Crystal; Space group; Case; Method; E_vac − E_CBM [eV]
tetragonal ordered Sn₀.₂₅Si₀.₂₅Ge₀.₅ (110) surface; I4̄2d; 8.4 Å film with H-terminated surfaces; HSE06@PBE; 3.11